r2SCAN run on tetragonal LaMgMnSi₂ [I4̄m2] finished: density of states at the Fermi level = 0.28 per eV per atom